With r2SCAN+rVV10, we obtain for V_Sr[0] in SrNiSn2Ge (space group I4mm, no. 107) (relative to the pure elements, supercell of 25 atoms) (remark: doubtful: it includes the strain energy of another functional's geometry) a formation energy E_f of 3.3 eV. Calculations on H_i[0] in ordered Ga0.5Al0.5N (space group P4/nmm, no. 129) (relative to the pure elements, supercell of 32 atoms) with PET-OMat-S (machine-learned potential) yield a formation energy E_f of 2.0 eV. With PBEsol, we obtain for V_Pt[0] (site 3 of 4) in La3Pt8Zn (space group Cm, no. 8) (relative to the pure elements, supercell of 36 atoms) a formation energy E_f of 2.4 eV. Calculations on a neutral In interstitial in Ag12CuIn3 (space group P4/mmm) (32-atom cell, from the pure elements) with r²SCAN (remark: doubtful) yield a formation energy E_f of 2.9 eV. Calculations on a neutral Li interstitial in GaAl6As7 (space group I-4m2) (28-atom cell, from the pure elements) with r2SCAN+D3(BJ) (remark: doubtful: it includes the strain energy of another functional's geometry) yield a formation energy E_f of 0.5 eV. With PBEsol, we obtain for V_O[0] in fluorite plutonia (Pu-rich limit, 24-atom supercell) a formation energy E_f of -0.9 eV. Calculations on a neutral H interstitial in Mg3Sc4Ru (space group P4/mmm) (32-atom cell, from the pure elements) with PBEsol yield a formation energy E_f of -0.7 eV. Calculations on V_Al[0] (next to 10 Al and 4 Cr) in CrAl2 (space group Cmcm, no. 63) (Cr-rich limit, 48-atom supercell) with PET-OMat-S (machine-learned potential) (remark: doubtful: it relaxed to a cell whose proportions differ from the given one's by over 8%) yield a formation energy E_f of 1.4 eV.